{"formula": "interstitial O at the coincidence interface of Si-terminated CoSi2(111) with β-Si3N4(0001)", "case": "most favorable segregation site, 1 solute per 0.49 nm², supercell with 4:1 surface cells, rotation angle 0°, in-plane strains in Si3N4 of -1.2% and -1.2%", "xc": "r2SCAN meta-GGA", "remark": "an idealized interface, with no sites tried inside the Si3N4", "distance from the O solute to the nearest Si atom [angstrom]": 1.62, "distance from the O solute to the nearest Co atom [angstrom]": 1.97, "Bader charge of solute O [e]": -1.66, "Voronoi cell volume of the O solute [Å³]": 11.5}
{"formula": "interstitial O at the coincidence interface of B20 CoSi(001) with Ti-terminated TiN(111)", "case": "most stable site, one solute atom per 1.15 nm², matched at 6:15 surface cells, rotated by 0°, TiN strained by 1.5% and -2.4%", "xc": "r2SCAN meta-GGA", "remark": "an idealized interface, with no sites tried inside the TiN; may not be fully relaxed; the host has moments that may be an artifact; the interface was relaxed in a higher electronic state", "distance from the O solute to the nearest Si atom [angstrom]": 1.73, "distance from the O solute to the nearest Ti atom [angstrom]": 2.01, "distance from the O solute to the nearest Co atom [angstrom]": 2.32, "Bader charge of solute O [e]": -1.53, "Voronoi cell volume of the O solute [Å³]": 9.7}